First-principles data

1. IrAl (Pm-3m, No. 221), Brᵢ migration, Br surrounded by 4 Al and 2 Ir at the rate-determining saddle point for three-dimensional diffusion: r²SCAN (remark: the real crystal is probably full of vacancies, unlike this ideal one) energy ħω of the lower of the two Br modes transverse to the diffusion path (frozen lattice) 37 meV, upper local-mode energy ħω_⊥ of bromine transverse to the path (frozen host) 47 meV
2. breaking of the Si–O bond by aqueous H₃PO₄ plus H₃O⁺ in a Si(NH₂)₃-OSiH₃ cluster representing silicon oxynitride, 3 extra explicit H2O, [preassociated etchant] = 1 M, associative alternative to the lowest-energy path found: r2SCAN-D4/SMD//B3LYP-D4 (remark: this method missed its lab check; a structure keeps a stray imaginary mode) Δ‡G at 25 °C (greatest increase from the reactants or any preceding local minimum) 73.2 kJ/mol
3. oxygen vacancy with incorporated chlorine near the interface between amorphous HfO₂ and the amorphous SiO₂ beneath it, distance from interface 1 into the amorphous HfO₂: 5.5 Å: TASK (remark: one site in one model; the glass itself may hold the carrier; the same calculation in HSE06 missed its lab check) trap energy ET − EV for the +1/0 transition, with respect to the a-HfO₂ valence band 4.58 eV
4. aluminum fluoride, recoiling Al atom, α-AlF₃, 6 F neighbours, 176-atom supercell at 0 K, PKA direction [0.3 0.7 -1 0.59], 9° from the closest bond direction, impact parameter 0.3 Å with the F atom 1.8 Å ahead: r2SCAN molecular dynamics (remark: not checked against measurements; from the kinematics of one head-on collision with a free atom) threshold H ion energy for any lasting displacement damage 464 eV, threshold He ion energy for any lasting displacement damage 143 eV, threshold B ion energy for any lasting displacement damage 79.0 eV, threshold F ion energy for any lasting displacement damage 66.5 eV, threshold Ar ion energy for any lasting displacement damage 67.0 eV, threshold As ion energy for any lasting displacement damage 82.8 eV